Within r2SCAN-D4//ωB97X-D3(BJ) (ωB97X-V for some structures), the reactant-side complex (gas-phase protolysis, ReCl5 + HCOOH → Re(HCOO)Cl4 + HCl) (triplet state) (remark: not checked against measurements; strong spin-orbit coupling is left out) is found to have a relative enthalpy at 298 K (vs. separated reactants) of -79.7 kJ/mol.
Within PBE0-D3(BJ)//ωB97X-D3(BJ) (ωB97X-V for some structures), the product complex for the gas-phase ligand-exchange reaction MoO2(C2H5)Br + Zn(C2H5)2 → MoO2(C2H5)2 + Zn(C2H5)Br (in the singlet electronic state) (remark: not checked against measurements) is found to have a relative enthalpy at 298 K (vs. separated reactants) of -110.5 kJ/mol.
the reactant complex of the gas-phase oxidative addition Rh(MeCp) + CH3OH → RhH(CH3O)(MeCp) (triplet state) was studied in ωB97M-V//ωB97X-D3(BJ) (remark: not checked against measurements), where its relative enthalpy at 298 K (vs. separated reactants) equals -62.2 kJ/mol.
Within PW6B95-D3(BJ)//ωB97X-D3(BJ), the product complex for the gas-phase ligand-exchange reaction VOCl3 + AlI3 → VOCl2I + AlClI2 (in the singlet electronic state) (remark: not checked against measurements) is found to have a relative enthalpy at 298 K (vs. separated reactants) of -86.2 kJ/mol.
the product complex of the gas-phase ligand exchange Sc(N(CH3)2)3 + SiH2Cl2 → Sc(N(CH3)2)2Cl + SiH2ClN(CH3)2 (in the singlet electronic state) was studied in r2SCAN-D4//ωB97X-D3(BJ) (remark: not checked against measurements), where its relative enthalpy at 298 K (vs. separated reactants) equals -220.1 kJ/mol.
Within ωB97M-V//ωB97X-D3(BJ), the pre-reaction complex of the gas-phase ligand exchange IrCl3 + SiH3N(CH3)2 → Ir(N(CH3)2)Cl2 + SiH3Cl (triplet state) (remark: not checked against measurements; strong spin-orbit coupling is left out) is found to have a relative enthalpy at 298 K (vs. separated reactants) of -165.3 kJ/mol.
Within PBE0-D3(BJ)//ωB97X-D3(BJ), the reactant complex of the gas-phase abstraction Al(C2H5)3 + NH2 → Al(C2H4)(C2H5)2 + NH3 (doublet) (remark: not checked against measurements) is found to have a relative enthalpy at 298 K (vs. separated reactants) of -167.1 kJ/mol.
Within PBE0-D3(BJ)//ωB97X-D3(BJ), the post-reactive complex in the gas-phase abstraction reaction of RhF6 with GeH3 to give RhF5 and GeH3F (triplet state) (remark: not checked against measurements) is found to have a relative enthalpy at 298 K (vs. separated reactants) of -444.3 kJ/mol.
the product complex for the gas-phase ligand-exchange reaction ScBr3 + TiCl4 → ScBr2Cl + TiBrCl3 (in the singlet electronic state) was studied in PW6B95-D3(BJ)//ωB97X-D3(BJ) (remark: not checked against measurements), where its relative enthalpy at 298 K (vs. separated reactants) equals -83.7 kJ/mol.
Within r2SCAN-D4//ωB97X-D3(BJ), the product complex of the gas-phase protolysis MoHCp(CO)3 + CH3OH → MoH(CH3O)(CO)3 + CpH (singlet) (remark: not checked against measurements) is found to have a relative enthalpy at 298 K (vs. separated reactants) of 146.4 kJ/mol.
the reactant complex of the gas-phase ligand exchange MoO2(acac)2 + Al(CH3)2Cl → MoO2(acac)Cl + Al(acac)(CH3)2 (singlet; acac: acetylacetonate) was studied in PBE0-D3(BJ)//ωB97X-D3(BJ) (ωB97X-V for some structures) (remark: not checked against measurements), where its relative enthalpy at 298 K (vs. separated reactants) equals -131.6 kJ/mol.
the product complex of the gas-phase ligand exchange PtH(CH3)2Cp + AlH3 → PtH2(CH3)Cp + AlH2(CH3) (in the singlet electronic state) was studied in PBE0-D3(BJ)//ωB97X-D3(BJ) (remark: not checked against measurements), where its relative enthalpy at 298 K (vs. separated reactants) equals -119.1 kJ/mol.
an intermediate of the gas-phase ligand exchange Ta((CH3)3CN)(N(CH3)2)3 + SiH2I2 → Ta((CH3)3CN)(N(CH3)2)2I + SiH2IN(CH3)2 (singlet spin state, old bonds retained alongside the new) was studied in ωB97M-V//ωB97X-D3(BJ) (remark: not checked against measurements), where its relative enthalpy at 298 K (vs. separated reactants) equals -37.2 kJ/mol.
the encounter complex of the gas-phase protolysis RuOF4 + (CH3)3CNH2 → RuO((CH3)3CNH)F3 + HF (in the singlet electronic state) was studied in r2SCAN-D4//ωB97X-D3(BJ) (remark: not checked against measurements), where its relative enthalpy at 298 K (vs. separated reactants) equals -125.0 kJ/mol.
the entrance-channel complex of the gas-phase MoBr4 + SiH(CH3)3 → MoHBr3 + SiBr(CH3)3 exchange reaction (triplet state) was studied in r2SCAN-D4//ωB97X-D3(BJ) (remark: not checked against measurements), where its relative enthalpy at 298 K (vs. separated reactants) equals -35.2 kJ/mol.
the pre-reaction complex of the gas-phase silylation YCl3 + Si2Cl6 → Y(SiCl3)Cl2 + SiCl4 (in the singlet electronic state) was studied in PW6B95-D3(BJ)//ωB97X-D3(BJ) (remark: not checked against measurements), where its relative enthalpy at 298 K (vs. separated reactants) equals -67.0 kJ/mol.
Within ωB97M-V//ωB97X-D3(BJ), the reactant complex of the gas-phase insertion TaH3Cp2 + SiHCl → TaH2(SiH2Cl)Cp2 (in the singlet electronic state) (remark: not checked against measurements) is found to have a relative enthalpy at 298 K (vs. separated reactants) of -95.0 kJ/mol.
an intermediate of the gas-phase ligand exchange Ru(acac)2(CO)2 + BH3 → RuH(acac)(CO)2 + BH2OC(CH3)(CHC(CH3)(O)) (singlet, with both the old and the new bonds; acac: acetylacetonate) was studied in PW6B95-D3(BJ)//ωB97X-D3(BJ) (remark: not checked against measurements), where its relative enthalpy at 298 K (vs. separated reactants) equals -104.3 kJ/mol.
Within r2SCAN-D4//ωB97X-D3(BJ), the product complex for the gas-phase ligand-exchange reaction RhCl3 + Ga(CH3)3 → Rh(CH3)Cl2 + Ga(CH3)2Cl (in the singlet electronic state) (remark: not checked against measurements; a ground state's spin is unsure) is found to have a relative enthalpy at 298 K (vs. separated reactants) of -309.8 kJ/mol.
the product complex for the gas-phase ligand-exchange reaction TiH2Cl2 + SiH4 → TiH3Cl + SiH3Cl (in the singlet electronic state) was studied in PBE0-D3(BJ)//ωB97X-D3(BJ) (remark: not checked against measurements), where its relative enthalpy at 298 K (vs. separated reactants) equals 70.3 kJ/mol.
the reactant-side complex (gas-phase protolysis, Al(CH3O)2(CH3) + CH3OH → Al(CH3O)3 + CH4) (in the singlet electronic state) was studied in ωB97M-V//ωB97X-D3(BJ) (remark: not checked against measurements), where its relative enthalpy at 298 K (vs. separated reactants) equals -89.2 kJ/mol.
Within PBE0-D3(BJ)//ωB97X-D3(BJ) (ωB97X-V for some structures), the product complex for the gas-phase ligand-exchange reaction RuHF4 + AlH3 → RuH2F3 + AlH2F (S = 3/2) (remark: not checked against measurements) is found to have a relative enthalpy at 298 K (vs. separated reactants) of -196.8 kJ/mol.
Within ωB97M-V//ωB97X-D3(BJ), the exit-channel complex of the gas-phase In(CH3)3 + Si2Cl6 → In(SiCl3)(CH3)2 + SiCl3CH3 silylation (in the singlet electronic state) (remark: not checked against measurements) is found to have a relative enthalpy at 298 K (vs. separated reactants) of -114.8 kJ/mol.
the reactant-side complex (gas-phase protolysis, RuCl4 + H2O2 → Ru(OOH)Cl3 + HCl) (in the singlet electronic state) was studied in PW6B95-D3(BJ)//ωB97X-D3(BJ) (remark: not checked against measurements; a ground state's spin is unsure), where its relative enthalpy at 298 K (vs. separated reactants) equals -47.6 kJ/mol.